Computed values

amorphous Al$_{2}$O$_{3}$ with 7.2×10¹⁴ OH/cm², H2 adsorbed on a full inhibitor layer of 1-octanethiol (bound by OctSH + OH* → C8H17S* + H2O; 4.5 per nm²), 1.11 nm² cell / r2SCAN+rVV10 (remark: one patch of a glass that a learned potential made; the slab has a lower form) / nearest molecule-to-surface H-H distance 2.18 Å / Q$_{Bader}$(adsorbate) -0.01 e
bare C54-TiSi2(001), reaction Hf(NMe2)4 → C8H23HfN4* + H* (by C-H scission; Hf(NMe2)4 = tetrakis(dimethylamido)hafnium) at a full inhibitor layer of ethanol (bound by EtOH → C2H5O* + H*; 5.1 per nm²), less one molecule per cell,, 1.57 nm² cell / r2SCAN+rVV10 (remark: not checked against measurements; a lower path may exist; the inhibitors move aside, over an unknown barrier; the slab has a lower form) / ΔE‡ relative to the separated reactants 0.93 eV / activation barrier from the adsorbed state 1.75 eV / transition-state destabilization by the inhibitor (positive if raised), inhibited minus uninhibited surface at their respective best sites 3.38 eV
NH-terminated TiN(111) (a full NH monolayer on the sites of the next N layer), tetrakis(ethylmethylamido)hafnium adsorbed, 1.47 nm² cell / rev-vdW-DF2//r2SCAN+rVV10 (remark: not checked against measurements) / molecular E$_{ads}$, negative for exothermic adsorption -0.84 eV
amorphous HfO$_{2}$ with 6.7×10¹⁴ OH/cm², reaction HfCl4 → HfCl3* + Cl* at a full inhibitor layer of octylphosphonic acid (bound by OctPO3H2 + OH* → PC8H17O3* + H* + H2O; 5.0 per nm²), 1.19 nm² cell / r2SCAN+rVV10 (remark: not checked against measurements; from a constrained structure, not a true saddle; one patch of a glass that a learned potential made; the reference layer relaxed to a lower form) / ΔE‡ relative to the separated reactants 2.80 eV / activation barrier from the adsorbed state 3.16 eV / transition-state destabilization by the inhibitor (positive if raised), inhibited minus uninhibited surface at their respective best sites 5.07 eV
W(110), with half a layer of O in threefold hollows (2×1) versus methylated amorphous SiO2 (a model of SiOCH), with 2.8 Si-CH3 and 1.4 OH per nm², initial uptake of bis(ethylcyclopentadienyl)ruthenium with no inhibitor, precursor at 10 Pa / transition-state theory on optB88-vdW//r2SCAN+rVV10 (no better than guessing on published processes) (remark: r2SCAN+rVV10 missed its lab check on sticking probabilities; first steps on ideal surfaces, not a film's selectivity; one patch of a glass that a learned potential made; the limits are for a further step that takes 1 s or no time; the slab may have a lower form; this approach missed its lab check on selectivity; uptake on O-covered W may be too high; uptake on SiOCH may be too high) / lower limit of log10 of the uptake rate on oxygen-covered tungsten over that on SiOCH at 150 °C 14.3 / lower limit of log10 of the uptake rate on oxygen-covered tungsten over that on SiOCH at 350 °C 11.1 / upper bound of log₁₀(r$_{A}$/r$_{B}$) with A = O-covered W and B = SiOCH at 150 °C 17.9 / upper bound of log₁₀(r$_{A}$/r$_{B}$) with A = O-covered W and B = SiOCH at 350 °C 12.1
bare Mo(110), reaction C4H10N* → C4H9* + HN* at a full inhibitor layer of butylamine (bound by BuNH2 → C4H10N* + ½ H2; 5.9 per nm²), 1.54 nm² cell / RPBE//r2SCAN+rVV10 (remark: r2SCAN+rVV10 missed its lab check on layers' densities and losses; the products may lie far above their lowest places) / E$_{rxn}$, adsorbed final state 0.07 eV
bare W(110) slab, H2O adsorbed on a full inhibitor layer of trimethylamine (bound by NMe3 → C3H8N* + ½ H2; 3.4 per nm²), 1.48 nm² cell / rev-vdW-DF2//r2SCAN+rVV10 (remark: r2SCAN+rVV10 missed its lab check on layers' densities and losses) / molecular E$_{ads}$, negative for exothermic adsorption -0.23 eV
a-Si$_{2}$N$_{2}$O with mixed termination (1.7 NH$_{2}$ + 3.4 OH + 3.4 NH per nm²), reaction O-H* + Mo(PhEt)2 → O-Mo(PhEt)(PhEt·H)* (Mo(PhEt)2 = bis(ethylbenzene)molybdenum), 1.18 nm² cell, gas at 10 Pa / transition-state theory on optB88-vdW//r2SCAN+rVV10 (remark: r2SCAN+rVV10 missed its lab check on sticking probabilities; a higher saddle may lie on the way; a lower path may exist; an unconfirmed saddle; from a constrained structure, not a true saddle; its edge-sharing tetrahedra may be unusually reactive; one patch of a glass that a learned potential made; the product can fall back, so it assumes a further step that takes 1 s; the slab has a lower form) / log10 of the site-normalized net reaction rate in s⁻¹ at 150 °C, with competing channels neglected -10.2 / log10 of the site-normalized net reaction rate in s⁻¹ at 250 °C, with competing channels neglected -11.1 / log10 of the site-normalized net reaction rate in s⁻¹ at 350 °C, with competing channels neglected -11.7 / log10 of the site-normalized net reaction rate in s⁻¹ at 450 °C, with competing channels neglected -12.1
H/Si$_{0.5}$Ge$_{0.5}$(100)-(2×1) (two H per dimer, one on each atom), bis(ethylcyclopentadienyl)ruthenium adsorbed, 1.22 nm² cell, gas at 10 Pa / transition-state theory on r2SCAN+rVV10 (remark: not checked against measurements; one random arrangement of the alloy) / log10 θ$_{mol}$,eq (fractional, non-reactive) at 250 °C -7.7
amorphous SiO$_{2}$ with 4.1×10¹⁴ OH/cm², reaction O-H* + Ru(EtCp)2 → O-Ru(EtCp)* + EtCpH (Ru(EtCp)2 = bis(ethylcyclopentadienyl)ruthenium) at a full inhibitor layer of phenylphosphonic acid (bound by PhPO3H2 + OH* → PC6H6O3* + H2O; 3.4 per nm²), less one molecule per cell,, 1.45 nm² cell, gas at 10 Pa / transition-state theory on rev-vdW-DF2//r2SCAN+rVV10 (remark: not checked against measurements; from a constrained structure, not a true saddle; one patch of a glass that a learned potential made; the separated products may be too high; the slab has a lower form; with estimated vibrations) / log10 of the site-normalized net reaction rate in s⁻¹ at 150 °C, with competing channels neglected -26.1 / log10 of the site-normalized net reaction rate in s⁻¹ at 250 °C, with competing channels neglected -21.8 / log10 of the site-normalized net reaction rate in s⁻¹ at 350 °C, with competing channels neglected -18.8
amorphous MoO3 with 4.1 OH per nm² (a model of molybdenum's native oxide), reaction Ru(EtCp)2 → C14H17Ru* + H* (by C-H scission, and then H2O leaves to the gas; Ru(EtCp)2 = bis(ethylcyclopentadienyl)ruthenium) at a full inhibitor layer of (dimethylamino)trimethylsilane (bound by SiMe3(NMe2) + H* → SiC3H9* + C2H7N; 2.7 per nm²), 1.46 nm² cell / r2SCAN+rVV10 (remark: not checked against measurements; one patch of a glass that a learned potential made) / ΔE$_{r}$ for forming the adsorbed products from the non-interacting reactants -0.15 eV
amorphous Si3N4 with 4.3 NH2 and 4.3 NH per nm², reaction N-H* + Al(iBu)3 → N-Al(iBu)2* + isobutane (Al(iBu)3 = triisobutylaluminium), 2.33 nm² cell, gas at 10 Pa / transition-state theory on HSE06-D3(BJ)//r2SCAN+rVV10 (remark: not checked against measurements; its edge-sharing tetrahedra may be unusually reactive; one patch of a glass that a learned potential made; the slab has a lower form) / Arrhenius activation energy for desorption of the gaseous product at 250 °C 0.37 eV / log10 k$_{des}$ (k$_{des}$ in s⁻¹) for the gaseous product at 250 °C 11.7
bare c-TaN(100) (distorted), butanethiol adsorbed, 1.54 nm² cell, gas at 10 Pa / transition-state theory on r2SCAN+rVV10 (remark: not checked against measurements; a structure isn't fully relaxed; the ideal slab's distortion is peculiar to this cell) / log10 θ$_{mol}$,eq (fractional, non-reactive) at 250 °C -1.1
bare Ru(0001), reaction Ru(EtCp)2 → C14H17Ru* + H* (by C-H scission; Ru(EtCp)2 = bis(ethylcyclopentadienyl)ruthenium) at a full inhibitor layer of CF3C2H4SH (bound by CF3C2H4SH → C3H4SF3* + ½ H2; 5.7 per nm²), 1.57 nm² cell, gas at 10 Pa / transition-state theory on rev-vdW-DF2//r2SCAN+rVV10 (remark: not checked against measurements; from a constrained structure, not a true saddle; the final products' energy is unknown; with estimated vibrations) / log10 of the site-normalized net reaction rate in s⁻¹ at 150 °C, with competing channels neglected -80.4 / log10 of the site-normalized net reaction rate in s⁻¹ at 250 °C, with competing channels neglected -65.3 / log10 of the site-normalized net reaction rate in s⁻¹ at 350 °C, with competing channels neglected -55.0
bare TiC(100) slab, reaction Ru(tmm)(CO)3 → Ru(tmm)(CO)2* + CO* (Ru(tmm)(CO)3 = tricarbonyl(trimethylenemethane)ruthenium), 1.21 nm² cell / r2SCAN+rVV10 (remark: this method missed its lab check on barriers; a lower, reacted state exists) / activation barrier from the adsorbed state 0.76 eV
bare NiSi(010), in the setting Pnma, whose b is the shortest axis versus methylated amorphous SiO2 (a model of SiOCH), with 2.8 Si-CH3 and 1.4 OH per nm², initial uptake of tricarbonyl(2,3-dimethylbutadiene)ruthenium with no inhibitor, precursor at 10 Pa / transition-state theory on rev-vdW-DF2//r2SCAN+rVV10 (no better than guessing on published processes) (remark: this method missed its lab check on sticking probabilities; first steps on ideal surfaces, not a film's selectivity; one patch of a glass that a learned potential made; the slab has a lower form; the slab may have a lower form; this approach missed its lab check on selectivity; uptake on SiOCH may be too low) / log10(rate on NiSi(010) / rate on SiOCH) at 150 °C 14.3
bare Rh(111) slab, reaction [C6H6N]* + Ru(tmm)(CO)3 → [C6H6N]Ru(tmm)(CO)2* + CO (Ru(tmm)(CO)3 = tricarbonyl(trimethylenemethane)ruthenium) at a full inhibitor layer of aniline (bound by aniline → C6H6N* + ½ H2; 3.0 per nm²), less one molecule per cell,, 0.99 nm² cell, gas at 10 Pa / transition-state theory on r2SCAN+rVV10 (remark: not checked against measurements; r2SCAN+rVV10's magnetism here may be an artefact; with estimated vibrations) / Arrhenius activation energy for desorption of the gaseous product at 250 °C 1.97 eV / log10 of the frequency factor for desorption of the gaseous product in s⁻¹ at 250 °C 15.7 / log10 k$_{des}$ (k$_{des}$ in s⁻¹) for the gaseous product at 250 °C -3.3
bare Cu(111) slab, reaction Mo(PhEt)2 → C16H19Mo* + H* (by C-H scission; Mo(PhEt)2 = bis(ethylbenzene)molybdenum), 1.48 nm² cell, gas at 10 Pa / transition-state theory on optB88-vdW//r2SCAN+rVV10 (remark: r2SCAN+rVV10 missed its lab check on sticking probabilities; a structure isn't fully relaxed; assumes that the H is carried off; crowded by its periodic images; the adsorbed molecule is an ion; the path was followed in a higher electronic state; the saddle may be that of another motion; with estimated vibrations) / log10 of the site-normalized net reaction rate in s⁻¹ at 150 °C, with competing channels neglected -5.2 / log10 of the site-normalized net reaction rate in s⁻¹ at 250 °C, with competing channels neglected -1.8 / log10 of the site-normalized net reaction rate in s⁻¹ at 350 °C, with competing channels neglected -0.8 / log10 of the site-normalized net reaction rate in s⁻¹ at 450 °C, with competing channels neglected -0.7
hydroxylated hexagonal La2O3(0001), with 10.0 OH per nm², MoO2Cl2 adsorbed on a full inhibitor layer of aniline (bound by aniline + OH* → C6H6N* + H2O; 3.3 per nm²), less one molecule per cell,, 1.20 nm² cell / transition-state theory on r2SCAN+rVV10 (remark: not checked against measurements; the slab has a lower form; the surface has many forms, and lower ones may exist; with estimated vibrations) / Arrhenius parameter E$_{a}$ of molecular desorption at 400 °C 1.53 eV / log10 of the pre-exponential for desorption of the adsorbed molecule without reaction, in s⁻¹, at 400 °C 18.4 / log10 of the rate coefficient for molecular desorption in s⁻¹ at 250 °C 3.6 / log10 of the rate coefficient for molecular desorption in s⁻¹ at 400 °C 6.9 / log10 of the rate coefficient for molecular desorption in s⁻¹ at 550 °C 9.0
Si(100)-(2×1), with one H on each dimer atom, reaction Si-H* + Hf(OiPr)4 → Si-OiPr* + HfH(OiPr)3 (Hf(OiPr)4 = tetraisopropoxohafnium), 2.36 nm² cell / r2SCAN+rVV10 (remark: not checked against measurements) / ΔE$_{r}$ for forming the adsorbed products from the non-interacting reactants -0.44 eV / reaction energy including product desorption, relative to the separated reactants 0.69 eV / desorption energy of the gaseous by-product 1.13 eV
hydroxylated monoclinic ZrO2(-111), with 4.5 bridging OH per nm², carrying the product of O-H* + Ru(dmpd)2 → O-Ru(dmpd)* + Hdmpd, H2 adsorbed, 1.33 nm² cell / transition-state theory on ωB97M-V//r2SCAN+rVV10 (remark: not checked against measurements; includes a rearrangement of the surface; the precursor's own reaction is doubtful) / Arrhenius parameter E$_{a}$ of molecular desorption at 250 °C 0.39 eV / log10 of the rate coefficient for molecular desorption in s⁻¹ at 150 °C 11.1 / log10 of the rate coefficient for molecular desorption in s⁻¹ at 250 °C 12.0 / log10 of the rate coefficient for molecular desorption in s⁻¹ at 350 °C 12.6 / log10 of the rate coefficient for molecular desorption in s⁻¹ at 450 °C 13.0
Cu$_{2}$O(100) slab with 5.6 bridge-bonded OH per nm² (native Cu oxide model), reaction HfCl4 → HfCl4* (between the inhibitors) at a full inhibitor layer of 3-hexyne (bound by hexyne + H* → C6H11*; 2.8 per nm²), 1.43 nm² cell, gas at 10 Pa / transition-state theory on HSE06-D3(BJ)//r2SCAN+rVV10 (remark: not checked against measurements; a lower path may exist; from a constrained structure, not a true saddle; the top may be a constrained point on the way into the layer; with estimated vibrations) / decadic logarithm of the rate coefficient in s⁻¹ for reaction out of the adsorbed state at 250 °C 0.4
wurtzite CoO(0001) with 5.7 bridging OH per nm² (a model of cobalt's native oxide), reaction Ru(EtCp)2 → C14H17Ru* + H* (by C-H scission, and then H2O leaves to the gas; Ru(EtCp)2 = bis(ethylcyclopentadienyl)ruthenium) at a full inhibitor layer of 3-hexyne (bound by hexyne + H* → C6H11*; 2.8 per nm²), less one molecule per cell,, 1.40 nm² cell / r2SCAN+rVV10 (remark: not checked against measurements) / ΔE‡ relative to the separated reactants 0.41 eV / activation barrier from the adsorbed state 1.34 eV / transition-state destabilization by the inhibitor (positive if raised), inhibited minus uninhibited surface at their respective best sites 0.31 eV / ΔE$_{r}$ for forming the adsorbed products from the non-interacting reactants 0.17 eV / reaction energy including product desorption, relative to the separated reactants 1.21 eV
bare Ta(110) slab, reaction MoF6 → MoF4* + F* + F* (in which further bonds part too), 1.23 nm² cell / rev-vdW-DF2//r2SCAN+rVV10 (remark: r2SCAN+rVV10 missed its lab check on barriers; a higher saddle may lie on the way; a lower path may exist; from a constrained structure, not a true saddle; its electronic state is in doubt; other bonds change too; the adsorbed molecule has a nearly broken bond; the path was followed in a higher electronic state) / activation barrier from the adsorbed state 0.01 eV
native oxide of tungsten, modeled as amorphous WO$_{3}$ with 4.1 OH per nm², H2O adsorbed on a full inhibitor layer of ethanol (bound by EtOH + OH* → C2H5O* + H2O; 3.4 per nm²), 1.46 nm² cell, gas at 10 Pa / transition-state theory on optB88-vdW//r2SCAN+rVV10 (remark: r2SCAN+rVV10 missed its lab check on layers' densities and losses; one patch of a glass that a learned potential made) / log10 θ$_{mol}$,eq (fractional, non-reactive) at 250 °C -7.4
AlN(0001), with NH2 on three in four of the top Al atoms and NH3 on the rest, carrying the product of Ru(chd)(CO)3 → Ru(chd)(CO)2* + CO, reaction Ru(chd)(CO)2* + H2 → RuH(CO)2(chd·H)*, 1.00 nm² cell / r2SCAN+rVV10 (remark: not checked against measurements; the polar slab has an unscreened field; the surface rearranged as it relaxed) / activation barrier from the adsorbed state 0.47 eV / ΔE‡ relative to the separated reactants 0.09 eV / ΔE$_{r}$ for forming the adsorbed products from the non-interacting reactants -0.76 eV